First-principles data

According to PBEsol, the band of the W-F stretch of F bonded to W (one mode per cell) at the reacting site after the step O-WF5* + H2O → O-WF4(OH)* + HF (earlier: WF6 binds at O-H and loses F as HF) on a-InGaZnO$_4$ (6.9 OH/nm²) (1.2 nm² cell) (remark: one small patch, and a learned potential made the glass; the product may have lower forms) has a mean length of the stretching bonds of 1.913 Å.

According to r2SCAN+rVV10, the reaction In-O + CH3OH → In-OCH3 + H-O of one molecule with one In-O bond in vitreous In$_2$O$_3$ (at one 2.23 Å bond picked for a low transition state, with the attacked In bonded to 5 O, and the leaving O to 4 In at angles of 95°, 109° and 111° to the bond) (remark: this method missed its lab check on reaction energies; a learned potential made the glass; other bonds change too; the search is unsure in glasses with a metal; the molecule falls apart with no barrier; includes a lasting rearrangement of the glass) has a reaction energy (from the free gas and the empty glass, negative if favourable) of 1.51 eV.

According to DD-r2SCAN, a vanadium substitutional on Y in cubic yttrium sesquioxide (in its lowest form at each charge) (remark: not checked against measurements) has a relaxation volume (charge 0) of -12.3 Å³.

According to PBEsol, the band of the N-C stretch of CH2 bonded to C and N (mixed with the N-C stretch of CH3 bonded to N; the higher in wavenumber of 2 such; 3 modes per cell) at the reacting site after the step N-H* + Hf(NEtMe)4 → N-Hf(NEtMe)3* + HNEtMe on NH$_2$/H-terminated Si(100)-(2×1) (one of each per dimer, all NH$_2$ on the same side of the dimer row) (1.2 nm² cell) (remark: the product may have lower forms) has a mean length of the stretching bonds of 1.450 Å.

According to ωB97X-D3(BJ), the product complex of the gas-phase ligand exchange SiF4 + AlI3 → SiF3I + AlFI2 (singlet) has a Al-F distance (bond that the reaction forms) of 1.66 Å and a Al-F Mayer bond order (bond that the reaction forms) of 1.05.

At the HSE06 on r2SCAN geometries level, an In atom (bonded to 5 O at 2.07 to 2.20 Å) in amorphous indium zinc oxide with an atomic In:Zn ratio of 1:2 (defect-free, quenched sample 5) (remark: such values missed their lab check, which had only other elements; a learned potential made the glass; the sign means little, as η is near 1) shows a quadrupole coupling C_Q of ¹¹⁵In of -190 MHz.

At the r²SCAN level, a Zn atom (bonded to 3 O; to 4 O without the defect; 1.78 Å from the defect) at an O vacancy holding one H (charge -1; as H on metal; the missing O was bonded to 2 In and 2 Zn; nearest metals Zn at 1.8 Å, In at 1.9 Å, In at 1.9 Å, Zn at 2.5 Å and Zn at 3.1 Å) in In-Ga-Zn oxide (amorphous, 5:1:6 metal atomic ratio) (remark: such values missed their lab check; a learned potential made the glass; the structure isn't a minimum in HSE06; metals trap two of the electrons, and in HSE06 such forms are almost never as stable as charge +1) shows a quadrupole coupling C_Q of ⁶⁷Zn of -10.0 MHz and a field-gradient asymmetry η of 0.64.

At the vdW-DF2 level, Mo(CO)6 on the clean Ti-terminated TiN(111) surface (adsorbed without dissociation, 1.08/nm²) shows a shortest bond from adsorbate Mo to surface Ti of 2.75 Å.

At the transition-state theory on RPBE with r2SCAN+rVV10's prefactor level, a Mg monomer on Au(100) (remark: the same calculation in r2SCAN+rVV10 missed its lab check on barriers; the prefactor is assumed, and may be tenfold off) shows a rate per path of exchange with a surface atom (25 °C) of 7.1e+10 s⁻¹ and a rate per path of exchange with a surface atom (100 °C) of 1.7e+11 s⁻¹.

According to HISS, the vacancy–Ca complex (V$_{\mathrm{O}}$–Ca$_{\mathrm{Ga}}$) in β-gallium sesquioxide (on the O site with 3 Ga neighbours at a mean 1.91 Å and the Ga site with 6 O neighbours at a mean 2.00 Å, net spin 0 μB at charge +1 and 1 μB at charge 0) (remark: one charge is never the lowest (negative U); from an extrapolated curve; such values missed their lab check) has a relaxation energy (charge 0, from the geometry of charge +1) of 2.55 eV.

According to ωB97M-V/SMD//B3LYP-D4, the first transition state in the aqueous cleavage of the Zr-O bond of Zr(OH)3-OZr(OH)3 (a cluster model of ZrO2) by HF2⁻ (no further explicit waters, etchant at 1 mol/L, a path on which the metal first binds the new group; at this point: Zr-F forms and H transfer) has a Zr-O Wiberg bond order (bond to the leaving group) of 0.91, an intrinsic atomic orbital charge on the central Zr of 1.79 e, an intrinsic atomic orbital charge on the leaving O of -0.85 e and a Zr-F Wiberg bond order (forming bond) of 0.05.

At the PBEsol on HSE06 geometries level, a Rh substitutional on Al (Rh$_{\mathrm{Al}}$) in α-aluminum(III) oxide (charge -2, spin 1, about C3 symmetry, nucleus: Al with 6 O at 1.81 to 2.08 Å, 2.75 Å from the atom with the most spin, mean of 3 alike) shows a quadrupole coupling eQVzz/h of ²⁷Al of -3.01 MHz and a net spin on the atom (in its Voronoi cell) of -0.001 electrons.